First-principles data

compound & system & functional & remark & ⁷¹Ga quadrupole coupling constant (C_Q) [MHz] & η (EFG) \\
\hline
a-InGaZnO$_{4}$ at a low density of 5.53 g/cm³ & Ga atom (neighbours O at 1.80, 1.81, 1.84 and 1.95 Å; nearest metal Zn at 3.06 Å; 2.32 Å from the defect) at interstitial H (charge +1; as a hydroxyl; nearest metals Ga at 2.3 Å, Zn at 2.6 Å, Zn at 2.9 Å, Zn at 3.6 Å and Zn at 3.6 Å) & HSE06 on r2SCAN geometries & such values missed their lab check; a learned potential made the glass; includes a lasting rearrangement of the glass & 23.4 & 0.32 \\